Calculated properties

Q: What does DD-r2SCAN give for a Re-for-Ga substitution (Re_Ga) in gallium phosphide (GaP) (μ_tot(q = 0) = 0 μB, μ_tot(q = -1) = 1 μB) (remark: such barriers missed their lab check, and real ones can be far lower)?
A: The Marcus capture barrier (electron capture at charge 0) is 0.21 eV.

Task: estimate the optB88-vdW//rev-vdW-DF2 result for the reaction Al(CH3)3* → Al(CH3)2* + CH3* on Al/Sc-terminated Al3Sc(111) precovered with 2.5 acac per nm² (2.03 nm² cell, acac: acetylacetonate) (remark: this method puts whole depositions too far uphill; the layer rearranges into a higher form than its reference, and a lower one may exist).
Answer: reaction energy (each species adsorbed separately) -0.68 eV

Q: What does RPBE//rev-vdW-DF2 give for the dissociation of Al(CH₃)₂Cl* into Al(CH₃)₂* and Cl* on the Al-terminated Al₃Ti(110) surface precovered with 17.1 Al atoms/nm² (cell cross-section 1.4 nm^2) (remark: the clean surface's value is doubtful)?
A: The energy of the transition state less that on the clean surface, both relative to the gas is 0.35 eV.

Task: estimate the r2SCAN+rVV10 result for the reaction CH3* + H* → CH4(g) (recombinative desorption) at two top atoms that face each other across a trough (Ga-CH3 and As-H) on otherwise clean GaAs(110) surface (periodic surface cell, 1.35 nm²).
Answer: zero-point correction to the activation barrier -0.07 eV and zero-point correction to the reaction energy (to the separated products) 0.04 eV

Q: What does BEEF-vdW on rev-vdW-DF2 geometries give for an ordered monolayer of the amine C12H27N (R-NH2 → RNH2*, R = dodecyl) on adsorbate-free ZrN(100) (molecular coverage 3.18 nm⁻², 1 per periodic cell) (remark: this kind of calculation missed its lab check; such changes were mostly too negative; its size may be too small, as electrons can leak through the layer)?
A: The change in work function on coating is -0.77 eV.

Q: What does r²SCAN give for an O atom (bonded to 2 Ga and 1 Zn; 3.20 Å from the defect) at an O vacancy with one H 2.8 Å away (charge -1; as H on metal; the missing O was bonded to 3 Ga; the metals nearest to the vacant site are Ga at 1.5 Å, Ga at 1.6 Å, Ga at 2.5 Å, Zn at 3.3 Å and Zn at 3.7 Å) in amorphous gallium-zinc oxide (1:2 Ga:Zn) (remark: such values missed their lab check; a learned potential made the glass; metals trap two of the electrons, and in HSE06 such forms are almost never as stable as charge +1)?
A: The quadrupole coupling C_Q of ¹⁷O is 5.83 MHz and the field-gradient asymmetry η is 0.56.

Q: What does r2SCAN+rVV10 give for the band of the bend of OH bonded to Hf and Si (mixed with the Hf-O stretch of OH bonded to Hf; the lower in wavenumber of 2 such; one mode per cell) at the reacting site after the step Hf-O-H* + InMe3 → Hf-O-InMe2* + CH4 (earlier: HfCl4 binds at O-H and loses Cl as HCl, then H2O replaces the grafted group's Cl with OH, releasing HCl (three times)) on α-cristobalite SiO₂(101) with a single-silanol density of 4.9 nm⁻² (supercell cross-section 1.6 nm²) (remark: not checked against measurements; the product may have lower forms; less sure, as it couples to atoms that were held)?
A: The infrared intensity (per cell, field normal to the surface) is 20 km/mol.

Q: What does HSE06 on r2SCAN geometries give for an In atom (with a share of the trapped electrons; neighbours O at 2.20, 2.26, 2.28, 2.40 and 2.59 Å; nearest metal In at 2.90 Å; 2.02 Å from the defect) at an O vacancy (charge 0; the missing O was bonded to 4 In; nearest metals In at 2.0 Å, In at 2.1 Å, In at 2.2 Å, In at 2.6 Å and Ga at 3.5 Å) in a-In–Ga–Zn–O with cation ratio In:Ga:Zn = 3:1:2 (remark: such values missed their lab check, which had only other elements; a learned potential made the glass; includes a lasting rearrangement of the glass)?
A: The quadrupole coupling C_Q of ¹¹⁵In is -192 MHz and the field-gradient asymmetry η is 0.39.

Task: estimate the DLPNO-CCSD(T)/CBS//B3LYP-D4 plus ωB97M-V/SMD solvation result for Si-Cl bond scission by HF in the halogen-etched Si model cluster Si(SiH₃)₃-Cl in water (1 M etchant, 3 more waters treated explicitly, associative channel) (remark: this method missed its lab check; the change with temperature is unreliable; a lower path may exist).
Answer: log10 of the Eyring rate per bond in s⁻¹ (80 °C, 1 mol/L of etchant) 5.8

Task: estimate the PBE0-D3(BJ)/SMD//B3LYP-D4 result for the reaction of F⁻(aq) with the low-k SiOCH model cluster Si(CH₃)F₂-OSiH₃ that breaks the Si–O bond (1 M etchant, 3 more waters treated explicitly, associative channel) (remark: this method missed its lab check; rough, as its top isn't a saddle).
Answer: Gibbs energy barrier at 25 °C (largest rise from the reactants or any minimum reached first) 75.5 kJ/mol and log10 of the Eyring rate per bond in s⁻¹ (25 °C, 1 mol/L of etchant) -0.4

Task: estimate the PBEsol result for the band of the Hf-O stretch of O bonded to two Al and Hf (mixed with the Al-O stretch of O bonded to two Al and Hf; one mode per cell) at the reacting site before the step O-H* + O-HfCl3* → (O)2HfCl2* + HCl (earlier: HfCl4 binds at O-H and loses Cl as HCl) on hydroxyl-covered (0001) face of alpha-Al₂O₃ with 15.3 bridged OH groups/nm² (supercell cross-section 1.4 nm²).
Answer: mean length of the stretching bonds 1.979 Å

Q: What does ωB97M-V/SMD//B3LYP-D4 give for the first intermediate in the aqueous cleavage of the Ge-Ge bond of Ge(OH)3-GeH3 (a cluster model of germanium) by F⁻ with NH4⁺ (3 further explicit waters, etchant at 1 mol/L, its parts already together, associative path; at this point: adduct)?
A: The Ge-Ge Wiberg bond order (bond to the leaving group) is 0.90, the intrinsic atomic orbital charge on the central Ge is 1.36 e, the intrinsic atomic orbital charge on the leaving Ge is 0.25 e and the Ge-F Wiberg bond order (new bond) is 0.36.

Task: estimate the RPBE ΔSCF on r2SCAN+rVV10 geometries result for a C atom (in C8H21N2Si; bonded to N and 3 C; one of 2 alike) of reacted SiH2(NHtBu)2 (split into C8H21N2Si (on O) and H (on Mo)) on Mo(110), with half a layer of O in threefold hollows (2×1) (coverage 0.55 per nm²) (remark: its lab check passed, but had no case like this; other products may be lower).
Answer: core-level C 1s binding energy (from the Fermi level, calibrated to one measured line) 286.40 eV

Task: estimate the RPBE//r2SCAN+rVV10 result for the reaction Ni(CO)4* → Ni(CO)4(g) at the added Ni atom (originally bonded to 3 Ni) on Ni(111) with an adatom (1.30 nm^2 surface supercell) (remark: not checked against measurements; a state may be metastable).
Answer: desorption energy of the etch product 0.96 eV

Q: What does ωB97M-V/SMD//B3LYP-D4 give for the aqueous cleavage of the Si-Si bond of SiH(OH)2-SiH3 (a cluster model of silicon) by OH⁻ with N(CH3)4⁺ (3 further explicit waters, etchant at 1 mol/L, its parts already together, associative path) (remark: this method missed its lab check)?
A: The Gibbs energy of the reactant complex relative to the separated reactants (25 °C) is -23.7 kJ/mol, the Gibbs energy of the first intermediate relative to the separated reactants (adduct, 25 °C) is 0.5 kJ/mol, the Gibbs energy of the second transition state relative to the separated reactants (Si-Si breaks, 25 °C) is 5.9 kJ/mol, the Gibbs energy of the second intermediate relative to the separated reactants (with the bond broken and a new group on the center, 25 °C) is -37.2 kJ/mol, the Gibbs energy of the third transition state relative to the separated reactants (H transfer, 25 °C) is -29.9 kJ/mol and the Gibbs energy of the product complex relative to the separated reactants (25 °C) is -133.2 kJ/mol.

Q: What does r2SCAN molecular dynamics give for the recoil ejection of Br from the surface of (110) surface of copper, initially bare, with 2.8 bromine atoms added per square nanometer (topmost Br, bonded to 2 Cu atoms of the slab, initial velocity along the outward normal, 0.72 nm² supercell, T = 0 K) (remark: this method missed its lab check on differences between elements' cohesive energies)?
A: The threshold recoil energy is 3.78 eV and the ratio of the threshold recoil energy to the frozen-atom removal energy is 1.10.